First-principles data

Ni2Al3In (Pn-3m)
functional: PBEsol
highest Γ-point phonon frequency of the simulation cell: 297.6 1/cm
formation energy referenced to the Fm3̄m phases of NiIn₂ and NiAl₂: 55.91 meV per atom

monoclinic AlNbO₄, +3% uniaxial deformation along [010], cell otherwise fixed
functional: r2SCAN
average distance from each atom to its closest neighbor: 1.868 Å
maximum distance from O to its first-shell neighbors: 2.163 Å

Cd2 Cu1 Ti6 (Fmmm, no. 69), +1.5% [010] uniaxial strain
functional: WC
calculated energy gap: 0.0 eV

As3 P1 Se6 (Pm, no. 6)
functional: BEEF-vdW
G_Hill: 7.24 GPa
Young's modulus (Voigt–Reuss–Hill average): 18.41 GPa
ν_VRH: 0.272